Calculated properties

spinel Y₂CdS₄, under 0.5 GPa pressure | r2SCAN meta-GGA | lowest ω_opt(Γ) (< 0 if imaginary): 59.68 cm-1 | mean electronic dielectric constant ε∞: 5.537 | directionally averaged long-wavelength refractive index: 2.353 | linear birefringence (e-ray index minus o-ray index): 0.000
NiAg2 [I4/mmm] | MACE-MPA-0 (machine-learned potential) | lowest ω_opt(Γ) (< 0 if imaginary): 93.61 cm-1
Al₄Sb₃As [Amm2], (001) plane strained biaxially by -0.8% | PET-OMAD-S (machine-learned potential) | lowest ω_opt(Γ) (< 0 if imaginary): 47.27 cm-1
SnS, atomically thin sheet, uniaxially strained by +1.6% along a shortest lattice vector | DFT (PBEsol) | lowest ω_opt(Γ) (< 0 if imaginary): 15.11 cm-1
MoSeTe [P6̄m2], (0001) plane strained biaxially by -4.5% | PET-OMat-S+D3(BJ) (machine-learned potential) | lowest ω_opt(Γ) (< 0 if imaginary): 26.49 cm-1
TaVSe5 [I4mm] | PET-OMAD-S (machine-learned potential) | lowest ω_opt(Γ) (< 0 if imaginary): -27.05 cm-1
Cu₆P₃As [R3̄m] | PET-OMat-S (machine-learned potential) | lowest ω_opt(Γ) (< 0 if imaginary): 19.51 cm-1
Cd₂SSe [P3m1], under 1 GPa pressure | PBE+D4 | lowest ω_opt(Γ) (< 0 if imaginary): 28.22 cm-1
MgAgZn₂ [Fm3̄m] | PET-MAD-S 1.6 (machine-learned potential) | lowest ω_opt(Γ) (< 0 if imaginary): 117.0 cm-1
1T-NbTe₂ [P3̄m1], (0001) plane strained biaxially by -3% | PBE+D3(BJ) | lowest ω_opt(Γ) (< 0 if imaginary): 110.9 cm-1
NbW₂CN₂ [P3m1] | PET-OMat-S (machine-learned potential) | lowest ω_opt(Γ) (< 0 if imaginary): 22.14 cm-1
TaNbC2 [P-6] | PET-MAD-S 1.6 (machine-learned potential) | lowest ω_opt(Γ) (< 0 if imaginary): 157.4 cm-1
Al₂PAs [P4̄m2], at the lattice parameters of Ga₂PAs | GFN1-xTB (tight binding) | lowest ω_opt(Γ) (< 0 if imaginary): 100.7 cm-1
Y3CuAg2Mg3 [Amm2] | PET-OMAD-S (machine-learned potential) | lowest ω_opt(Γ) (< 0 if imaginary): 50.60 cm-1
B1 ZnO, (110)-plane biaxial strain: -3%, cell clamped out of plane | DFT (PBE) | lowest ω_opt(Γ) (< 0 if imaginary): 247.2 cm-1 | mean electronic dielectric constant ε∞: 5.242; vs measured: unstrained ZnO (wurtzite, P63mc): electronic permittivity 3.73 (300 K, square of refractive index)
ScInN₂ [P3m1], (0001) plane strained biaxially by -1% | DFT (PBEsol) | lowest ω_opt(Γ) (< 0 if imaginary): 116.2 cm-1 | mean electronic dielectric constant ε∞: 6.871